DFT results

## W₂RuPd₂Si₄ [#156], with the lattice vectors of W₂RuNi₂Si₄
HSE06 results
electronic DOS in a window of about ±0.2 eV centered on the Fermi energy: 0.343 states/eV per atom

## NdS₃ [#63], at 2 GPa
rev-vdW-DF2 results
electronic DOS in a window of about ±0.2 eV centered on the Fermi energy: 0.700 states/eV per atom
spin polarisation near the Fermi level: 75.20 %
largest atomic spin magnetic moment: 2.796 μ_B

## InGa3PBi3 [Pmm2]
vdW-DF-C09 results
electronic DOS in a window of about ±0.2 eV centered on the Fermi energy: 0.129 states/eV per atom

## HfZrSbP [#187]
PBEsol results
electronic DOS in a window of about ±0.2 eV centered on the Fermi energy: 0.221 states/eV per atom
isotropic shear modulus μ (Hill approximation): 73.87 GPa
modulus of elasticity (Hill average): 185.9 GPa
single-crystal elastic constant C11: 189.6 GPa
single-crystal elastic constant C12: 83.31 GPa
single-crystal elastic constant C13: 100.3 GPa